Calculated properties

compound	case	theory	remark	result
freestanding ZrO2 membrane with (111) faces and 8 cation layers, derived from the polar oIII polymorph (Pca2_1)	polar c axis, OH⁻ groups added to the positive face and H⁺ ions to the negative face, 1 of each per 46 Å² surface cell	LDA on r2SCAN+rVV10 geometries	not checked against measurements	γ_surf (mean of both faces, relative to the crystal and free H2O at 0 K) 1.1 J m-2; total energy referenced to the bulk monoclinic (P21/c) crystal and isolated H2O molecules at T = 0 K 236.0 meV per cation; bulk energy of the parent phase with respect to monoclinic P21/c bulk 40.1 meV per cation; reaction energy ΔE per +/− charge pair deposited on the surfaces of the adsorbate-free slab, with H2O as reactant (negative if downhill) -3.025 eV
a free-standing (211) film of 5 cation layers cut from antipolar orthorhombic (Pbca) HfO2	indexed on a 10.0 × 5.2 × 5.0 Å cell, in-plane lattice relaxed, with areas as cut, bare	LDA on r2SCAN+rVV10 geometries	not checked against measurements	γ_surf (mean of both faces) 1.4 J m-2; energy measured from that of the bulk P21/c monoclinic structure 432.4 meV per cation; bulk energy of the parent phase with respect to monoclinic P21/c bulk 28.9 meV per cation; abs(E_vac(top face) − E_vac(bottom face)) 0.00 eV
vacuum-separated Hf0.5Zr0.5O2 (-111) slab containing 5 cation layers and constructed from the monoclinic structure (space group P21/c)	alternating Hf/Zr planes, under -3% in-plane biaxial strain, no adsorbates	r2SCAN on r2SCAN+rVV10 geometries	not checked against measurements	γ_surf (mean of both faces, relative to the equally strained crystal) 1.1 J m-2; total energy minus that of the strain-free bulk P21/c structure 385.3 meV per cation; energy of the corresponding bulk at the same strain with respect to unstrained monoclinic (P21/c) bulk 106.8 meV per cation; abs(E_vac(top face) − E_vac(bottom face)) 0.08 eV